First-principles data

C7 Pb1 Si4 (P6̄) was studied in MACE-MPA-0 (machine-learned potential) (remark: doubtful: it includes the strain energy of another functional's geometry), where its formation energy per atom equals 0.69 eV/atom. Within PBE, Pb2GeSn (P3m1) is found to have a formation energy per atom of 0.27 eV/atom. intermetallic ScTaAg₂Ga₂ (Pmc2₁) was studied in r2SCAN+rVV10 (remark: doubtful: it includes the strain energy of another functional's geometry), where its formation energy per atom equals -0.22 eV/atom. ordered Ga₀.₃₇₅Al₀.₆₂₅N (P3m1) (P3m1 configuration, 38% heteroatomic pairs) was studied in r²SCAN (remark: doubtful: it includes the strain energy of another functional's geometry), where its formation energy per atom equals -1.30 eV/atom. Within PET-OMat-S (machine-learned potential), In₃V₂As₃ (indium vanadium arsenide) (R32) is found to have a formation energy per atom of 0.20 eV/atom. ordered GaTe₀.₂₅Se₀.₃₇₅S₀.₃₇₅ (P3m1) was studied in r2SCAN+rVV10, where its formation energy per atom equals -0.62 eV/atom. Within LDA, Y₃Sc₄GaN₈ (yttrium scandium gallium nitride) (Pmmm) (remark: doubtful: it includes the strain energy of another functional's geometry) is found to have a formation energy per atom of -1.88 eV/atom. ordered Ga₀.₅Al₀.₅N (P3m1) was studied in PET-OMat-S (machine-learned potential), where its formation energy per atom equals -0.99 eV/atom. Ca₂TiSnO₆ (calcium titanium tin oxide) (Amm2) was studied in PBE, where its formation energy per atom equals -2.61 eV/atom. ordered Ge₀.₁₂₅Si₀.₈₇₅ (R3m) was studied in r²SCAN, where its formation energy per atom equals 0.00 eV/atom. Within PBE, YSc4N5 (R-3m) (remark: doubtful: it includes the strain energy of another functional's geometry) is found to have a formation energy per atom of -1.86 eV/atom. Within MS2, Ti₄TaC₅ (titanium tantalum carbide) (I4/mmm) (remark: doubtful: it includes the strain energy of another functional's geometry) is found to have a formation energy per atom of -0.88 eV/atom. Within PET-MAD-S 1.6 (machine-learned potential), Mg₂ZnN₂ (magnesium zinc nitride) (I4/mmm) is found to have a formation energy per atom of -0.66 eV/atom. Within r²SCAN, TiNiSi₄ (titanium nickel silicide) (R3̄m) (remark: doubtful: it includes the strain energy of another functional's geometry) is found to have a formation energy per atom of -0.34 eV/atom. Within optB86b-vdW, NbWS₄ (niobium tungsten sulfide) (P6̄m2) is found to have a formation energy per atom of -1.07 eV/atom. Within SevenNet-0 (machine-learned potential), ordered Cd₀.₂₅Hg₀.₇₅S₀.₅Te₀.₅ (Cmm2) is found to have a formation energy per atom of -0.23 eV/atom.